DFT results

formula; symmetry; method; result
intermetallic Pt5Zn2Al; #55; r2SCAN; "states at the Fermi level per eV per atom of its element (Pt 5d) 0.44; states at the Fermi level per eV per atom of its element (Zn 3d) 0.011; states at the Fermi level per eV per atom of its element (Al 3p) 0.25"
BaPd2GeSb; P4/nmm; r2SCAN; volume 22.8 Å³ per atom